1. amorphous In-Ga mixed oxide with a molar In-to-Ga ratio of 1:2, O atom (bonded to 2 In and 2 Ga; 2.91 Å from the defect) at an O vacancy holding one H (charge -1; as H on metal; the missing O was bonded to 2 In and 2 Ga; nearest metals Ga at 1.9 Å, Ga at 2.4 Å, In at 2.5 Å, In at 2.6 Å and In at 2.7 Å): HSE06 on r2SCAN geometries (remark: such values missed their lab check; a learned potential made the glass; metals trap two of the electrons, and in HSE06 such forms are almost never as stable as charge +1) NQCC C_Q for ¹⁷O -3.09 MHz
2. monoclinic (P21/c) HfO2 with W on 12.5% of the cation sites and compensating vacancies on 6.25% of the cation sites, stress-free, one quasi-random Hf26W4O64 cell: r2SCAN+rVV10 (remark: not checked against measurements) BH 164 GPa, polycrystalline shear modulus in the Hill approximation 85 GPa
3. α-cristobalite SiO2(101) with 4.9 single silanols per nm², Se atom (in C6H17HfN2Se; bonded to H and Hf; accepting an H bond from O) of the adsorbed product of the step O-Hf(NEtMe)3* + H2Se → O-Hf(NEtMe)2(SeH)* + HNEtMe (earlier: Hf(NEtMe)4 binds at O-H and loses NEtMe as HNEtMe), coverage 0.61 per nm²: PBEsol ΔSCF on r2SCAN+rVV10 geometries (remark: its lab check passed, but had no case like this; its calibration, in a metal, may not carry over; the product may have lower forms) Se 3d5/2 core ionization energy (relative to the vacuum level of the surface with no adsorbate, calibrated using one experimental peak) 59.72 eV
4. elementary step SiClI₃* + * → SiClI₂* + I* on NbSi₂(101̄2) with Si termination: harmonic transition-state theory on RPBE//rev-vdW-DF2 (remark: the surface itself rearranges; the reactant is unbound in this method, so this means little) log10(kf/s⁻¹) at 200 °C 11.0, log10(kf/s⁻¹) at 300 °C 11.3, log10(kf/s⁻¹) at 400 °C 11.5
5. Hf/1H-WS₂ monolayer with one upper-face S monovacancy (one Hf atom, no substrate), where it lands from below: r2SCAN+rVV10 Bader charge of Hf 1.59 e, Hirshfeld atomic spin moment, Hf 0.00 μ_B, spin moment of the whole cell (N↑ − N↓) 0 μ_B, shortest Hf–S distance d_min 2.28 Å, shortest Hf–W distance d_min 2.69 Å
6. low-density a-InGaZnO₄ (ρ = 4.75 g/cm³), O atom (neighbours Ga at 1.81 Å (which has 4 O), In at 2.09 Å (5 O), Zn at 2.18 Å (5 O), In at 2.41 Å (5 O)), defect-free, quenched sample 8: r2SCAN ΔSCF (remark: not checked against measurements; a learned potential made the glass) core-electron binding energy shift ΔCEBE of O 1s from the O mean in the defect-free film -0.06 eV
7. superlattice built from repeated rutile TiO₂/ZrO₂ (101) bilayers, 1 and 1 cation planes in turn, stress-free, space group Pc, the ideal rutile cell's axes, single domain at 0 K and fixed strain: DFT-PBEsol (remark: the same calculation in r2SCAN+rVV10 missed its lab check; the cell is polar, so this may be a frozen ferroelectric's response; undoped rutile TiO2 comes out much too soft) smallest principal static dielectric constant εs,min 38.6, middle principal value of the diagonalised static permittivity tensor 48.5, highest principal value of the static permittivity tensor 66.7
8. gas-phase dissociation GaH(NMe3)⁺ → GaH⁺ + NMe3: ωB97M-V//ωB97X-D3(BJ) (remark: not checked against measurements) E_diss at 0 K 2.31 eV
9. hydroxylated monoclinic HfO₂(1̄11) surface (2.3 terminal OH/nm², 2.3 bridging OH/nm²), C atom (in C9H17HfN2O3; bonded to H, 2 C and Hf; C-C 1.38 to 1.42 Å, C-Hf 2.52 Å) of the adsorbed product of the step O-Hf(C5H5)(NMe2)2* + O3 → O-Hf(NMe2)2(C5H5O3)* (earlier: HfCp(NMe2)3 binds at O-H and loses NMe2 as HNMe2), coverage 0.76 per nm²: r2SCAN ΔSCF on r2SCAN+rVV10 geometries (remark: its lab check passed, but had no case like this; the product may have lower forms) C 1s core ionization energy (relative to the vacuum level of the surface with no adsorbate, calibrated using one experimental peak) 290.03 eV
10. Al(dmap)(CH3) adsorbed on Al/Ni-terminated NiAl(110), dmap: 1-dimethylamino-2-propoxide: rev-vdW-DF2 shortest adsorbate-to-substrate Al–Ni bond distance 2.37 Å, shortest aluminum-aluminum bond from adsorbate to surface 2.88 Å, shortest adsorbate-to-substrate O–Al bond distance 1.94 Å, Al–C bond length in the adsorbate 1.99 Å, max. C-C bond length (adsorbate) 1.53 Å, Al–O bond length in the adsorbate 1.86 Å
11. amorphous In-Ga mixed oxide with a molar In-to-Ga ratio of 1:1, O atom (bonded to 2 In and 1 Ga; 2.98 Å from the defect) at an O vacancy holding one H (charge +1; as H on metal; the missing O was bonded to 2 In and 2 Ga; nearest metals In at 2.2 Å, Ga at 2.4 Å, Ga at 2.4 Å, In at 2.8 Å and Ga at 3.4 Å): HSE06 on r2SCAN geometries (remark: such values missed their lab check; a learned potential made the glass) NQCC C_Q for ¹⁷O -4.77 MHz
12. amorphous In-Zn mixed oxide with a molar In-to-Zn ratio of 1:1, In atom (bonded to 5 O; 3.93 Å from the defect) at interstitial H (charge +1; as a hydroxyl; nearest metals Zn at 2.4 Å, Zn at 2.6 Å, In at 2.6 Å, In at 2.8 Å and In at 3.0 Å): DFT-r2SCAN (remark: not checked against measurements; a learned potential made the glass; without the cell's charged background, about 0.2 eV higher per unit of positive charge; with the core hole its sign may differ) initial-state In 1s core-level shift (CLS) from the mean In binding energy in the defect-free film 0.14 eV, initial-state chemical shift of the In 1s XPS binding energy from the same atom's defect-free value 0.02 eV
13. surface site with coordination number 5 on α-AlF₃(011̄2), ligand transfer F* + BCl3 → Cl* + BFCl2, which hands Cl to a top Al atom (originally bonded to 5 F), 1.92 nm² cell: ωB97M-V//r2SCAN+rVV10 (remark: not checked against measurements; the ligand ends on another atom) ΔE_rxn (separated reactants → separated products) -0.30 eV, product desorption energy 0.33 eV
14. clean (0001) surface of β-Si₃N₄, surface Si atom (bonded to 3 N, and to C of the adsorbate; 0.2 Å below the adsorbate-free surface's top heavy atom; Si-N 1.72 to 1.81 Å, Si-adsorbate C 1.86 Å) beside reacted SiMe3(NMe2) (split into C4H11NSi (on N and Si), H (on N) and CH3 (on Si)), coverage 0.67 per nm²: PBEsol ΔSCF on r2SCAN+rVV10 geometries (remark: its lab check passed, but had no case like this; the surface is metastable, as it has a lower form; other products may be lower) Si 2p3/2 core ionization energy (relative to the vacuum level of the surface with no adsorbate, calibrated using one experimental peak) 107.02 eV, EB(Si 2p3/2) − EB(substrate Si 2p3/2) 0.30 eV
15. e + BClBr → Br + BCl+ + 2e (dissociative ionization, gas phase): r2SCAN-D4//ωB97X-D3(BJ) (remark: not checked against measurements) thermochemical threshold Eth(0 K) 12.70 eV
16. W [Im-3m], P on W's site: DFT-r2SCAN (remark: the same calculation in PBEsol missed its lab check) one third of the trace of the isotropic elastic dipole tensor, Tr(P)/3 (positive if the defect expands the lattice) -7.6 eV
17. gaseous Ni(C2H4), name: (ethylene)nickel: CCSD(T)//ωB97X-D3(BJ) (remark: not checked against measurements; a large triples correction) ionisation energy (vertical) 7.07 eV, adiabatic ionization potential 6.97 eV
18. amorphous 5:1:6 indium-gallium-zinc oxide, O atom (bonded to 1 In and 3 Zn; 2.27 Å from the defect) at interstitial H (charge -1; as a hydroxyl; nearest metals Zn at 2.4 Å, Zn at 2.5 Å, In at 2.5 Å, Zn at 2.5 Å and In at 2.9 Å): DFT-r2SCAN (remark: not checked against measurements; a learned potential made the glass; metals trap two of the electrons, and in HSE06 such forms are almost never as stable as charge +1; includes a lasting rearrangement of the glass; without the cell's charged background, about 0.2 eV higher per unit of positive charge; with the core hole its sign may differ) initial-state O 1s core-level shift (CLS) from the mean O binding energy in the defect-free film 0.13 eV, initial-state chemical shift of the O 1s XPS binding energy from the same atom's defect-free value 0.02 eV
19. CaPtSn [No. 62], r2SCAN structure, axes b < a < c: HSE06 + Boltzmann transport with a constant relaxation time (remark: the same calculation in r2SCAN missed its lab check on Hall coefficients for a constant mean free path; the mean Hall coefficient's sign depends on the scattering that is assumed) ordinary RH at 295 K (H ∥ a, low-field limit, negative if electron-like) 3.77 ×10⁻¹⁰ m³/C, low-field ordinary Hall constant at 295 K for a field applied along the b direction (positive if hole-like) -3.14 ×10⁻¹⁰ m³/C, ordinary weak-field Hall coefficient at 295 K with the field along the c axis (negative for electron-like carriers) -0.996 ×10⁻¹⁰ m³/C, directionally averaged low-field Hall coefficient R0 at T = 295 K -0.121 ×10⁻¹⁰ m³/C
20. gas-phase dissociation ZnEt(tBu) → Zn(tBu) + C2H5: r2SCAN-D4//ωB97X-D3(BJ) (remark: not checked against measurements) ΔE_diss(0 K) 2.41 eV
21. gaseous PtCl(CO)2⁻, singlet, anion of: dicarbonylchloroplatinum: ωB97X-D3(BJ) zero-point energy correction 0.448 eV, lowest harmonic wavenumber ν̃_min 53 cm⁻¹, highest vibrational frequency in the harmonic approximation 2072 cm⁻¹
22. rutile magnesium difluoride [No. 136], Zr_Mg: DD-RSH-CAM Zr–F nearest-neighbour bond length for charge +2 2.00 Å, Zr off-site displacement, q = +2 0.01 Å, Zr–F nearest-neighbour bond length for charge +1 2.05 Å, Zr off-site displacement, q = +1 0.01 Å, Zr–F nearest-neighbour bond length for charge 0 2.17 Å, Zr off-site displacement, q = 0 0.01 Å
23. gas-phase ion-pair formation e⁻ + AsCl2(NEtMe) → AsCl2⁻ + NEtMe⁺ (rearranged) + e⁻: r2SCAN-D4//ωB97X-D3(BJ) (remark: not checked against measurements; a ground state's spin is unsure) thermochemical threshold Eth(0 K) 6.07 eV
24. zinc-blende GeSi, Pt_Si, in the growth that favours it most, with chemical potentials relative to the elements of -1.38 eV for Pt and 0 eV for Si: r2SCAN with HSE06 band edges (remark: not checked against measurements) E_f(q = +2, EF = E_VBM) 2.15 eV, E_f(q = +1, EF = E_VBM) 1.81 eV, E_f(q = 0, EF = E_VBM) 2.11 eV, E_f(q = -1, EF = E_VBM) 2.93 eV, E_f(q = -2, EF = E_VBM) 4.14 eV, E_form (EF at midgap) 2.11 eV
25. Si(111) capped by a monolayer of H, one on each topmost Si, etch step (*Si)Ge(OH)3 → *Si(OH) + Ge(OH)2(g) (Ge(OH)2 leaving), 1.15 nm² cell: r2SCAN+rVV10 (remark: this method missed its lab check on desorption) overall reaction energy to the desorbed products 0.53 eV, product desorption energy 0.44 eV
26. dissociative attachment process e + TaO₂Br → O + TaOBr⁻ in the gas phase: CCSD(T)//ωB97X-D3(BJ) (remark: not checked against measurements) thermochemical threshold Eth(0 K) 5.03 eV
27. Ir(ads) on Ir(111) (O precoverage: 9.7 atoms per nm²), 1.03 nm² cell: r2SCAN+rVV10//rev-vdW-DF2 (remark: the same calculation in rev-vdW-DF2 missed its lab check on clean surfaces; the layer rearranges into a higher form than its reference, and a lower one may exist; the search may have missed a lower arrangement of the layer) formation energy with respect to Ir(s) 1.36 eV, weakening of adsorption relative to the clean surface (positive if weaker) -0.58 eV
28. alpha-diarsenic tritelluride, Ga_As, on the 4i site with 6 Te neighbours at a mean 2.88 Å, with the pure elements as reservoirs: rev-vdW-DF2 with HSE06 band edges (remark: not checked against measurements) E_form (EF at midgap) -0.29 eV, q minimizing the formation energy E_f(q) at EF = Eg/2 above the VBM 0.00 e
29. reaction Ru(CH2CHCHCH2)(PhEt)(g) + 16 CH3CH(CH3)OH(g) → Ru(s) + 16 CH3C(CH3)O(g) + 12 CH4(g), PhEt: ethylbenzene: rev-vdW-DF2 (remark: this method missed its lab check, putting depositions too far uphill) ZPE-uncorrected reaction energy (electronic energies only) -1.33 eV, free energy of reaction, ΔGr, at 200 °C and a partial pressure of 1 bar for each gas -11.93 eV, free energy of reaction, ΔGr, at 300 °C and a partial pressure of 1 bar for each gas -13.81 eV, free energy of reaction, ΔGr, at 400 °C and a partial pressure of 1 bar for each gas -15.67 eV
30. O-deficient monoclinic Hf₀.₅Zr₀.₅O₂ (P21/c) with 1.56% of O sites vacant and uncompensated, stress-free, one quasi-random Hf16Zr16O63 cell: DFT (LDA) (remark: not checked against measurements) average low-frequency dielectric constant at constant strain 18.5, tr(ε∞)/3 5.35, smallest principal static relative permittivity, strain-clamped 15.0, second-largest principal static permittivity at constant strain 19.3, maximum principal static dielectric constant, strain-clamped 21.4
31. bare α-Al2O3(0001), surface O atom (bonded to 3 Al, and to Si of the adsorbate; 0.1 Å below the adsorbate-free surface's top heavy atom) beside reacted SiH2Cl2 (split into SiH2 (on O) and 2 × Cl (on Al)), coverage 0.73 per nm²: HSE06 ΔSCF on r2SCAN+rVV10 geometries (remark: its lab check passed, but had no case like this; other products may be lower) O 1s core ionization energy (relative to the vacuum level of the surface with no adsorbate, calibrated using one experimental peak) 536.64 eV, EB(O 1s) − EB(substrate O 1s) 1.41 eV
32. AlCl3 adsorbed on fluorinated bixbyite In2O3(111), with 3.4 bridging F per nm², coverage 0.56 per nm², intact: r2SCAN+rVV10 (remark: a bond of the surface opens) net charge of the adsorbed species by Bader partitioning 0.14 e, adsorption-induced change in vacuum level, ΔE_vac 0.30 eV